Crystal & Symmetry & System & Functional & Remark & Result & experiment \\
\hline
tetragonal Ba3O9Sn2Zr & P4/mmm, tetragonal & - & r2SCAN+rVV10 & - & theoretical Eg (direct) 2.161 eV & - \\
rhombohedral bismuth cobaltite & R3c, rhombohedral & - & DFT (PBEsol) & - & mass density 9.667 g/cc; mean nearest-neighbour (NN) spacing 2.008 angstrom; lattice constant a 5.406 angstrom; c lattice constant 12.86 angstrom; average of the 6 shortest interatomic distances from the Co site 1.937 angstrom & - \\
anti-Ruddlesden-Popper Sr4Sb2O & I4/mmm & - & RPBE & without LO-TO splitting & highest-frequency Γ mode without LO–TO splitting 281 cm-1 & - \\
ScTaSbP & P-6m2 & -1.2% uniaxial strain along [1-100] & PET-OMat-S (machine-learned potential) & - & volume 19.9 Å^3/atom & - \\
low-cristobalite aluminum phosphate & C2221, orthorhombic & - & DFT (PBE) & - & mass density 2.136 g/cc; mean nearest-neighbour (NN) spacing 1.573 angstrom; lattice constant a 7.257 angstrom; lattice parameter b 7.271 angstrom; c lattice constant 7.186 angstrom; d_min(Al–any atom) 1.749 angstrom & density = 2.28 g/cm³ (orthorhombic (pseudotetragonal), calculated from X-ray cell), a = 5.01 Å (C30 type, on the paper's own axes) \\
ScFe2Al10 & Cmcm & - & DFT (PBE) & - & lattice constant a 8.889 angstrom; lattice parameter b 10.05 angstrom; c lattice constant 8.884 angstrom & - \\
B2 RuSi & - & - & DFT (PBE) & - & Hill-averaged shear modulus GH 107.3 GPa; Hill Young's modulus EH 282.3 GPa; elastic stiffness c11 502.3 GPa; elastic stiffness c12 130.8 GPa; elastic stiffness c44 73.08 GPa & - \\
trigonal ordered Hf0.25Zr0.75Se2 & P-3m1, trigonal & - & PBE+D3(BJ) & - & volume 24.3 Å^3/atom & - \\
orthorhombic MnRb2Se2 & Ibam, orthorhombic & - & DFT (PBE) & - & theoretical bandgap energy 1.12 eV & - \\
rhombohedral CoNi2Pd2 & R3m, rhombohedral & - & DFT (PBEsol) & - & volume 12.3 Å^3/atom & - \\
tetragonal GeSb2Se4 & I-4m2, tetragonal & at 1 GPa & DFT (r2SCAN) & - & volume 25.7 Å^3/atom & - \\
monoclinic Ga4NP3 & Cm, monoclinic & +2.4% biaxial strain in the (010) plane & rSCAN & - & theoretical bandgap energy 0.00 eV & - \\
rhombohedral ordered Hg0.5Cd0.5Te & R3m, rhombohedral & - & DFT (PBEsol) & - & volume 35.1 Å^3/atom & - \\
BiSbS3 & Cm & - & MACE-MPA-0 (machine-learned potential) & doubtful: it includes the strain energy of another functional's geometry & ΔHf -0.23 eV atom⁻¹ & - \\
cadmium iodide & - & free-standing 2D crystal & GLLB-SC & - & theoretical bandgap energy 3.88 eV & - \\
tetragonal ordered GaP0.2Sb0.8 & P4/mmm, tetragonal & at 3 GPa & DFT (r2SCAN) & - & lattice constant a 3.546 angstrom; mass density 6.974 g/cc; mean nearest-neighbour (NN) spacing 2.920 angstrom; min. Sb–1NN distance 3.021 angstrom; maximum first-shell bond length around antimony 3.546 angstrom; relative volume change -4.979 % & - \\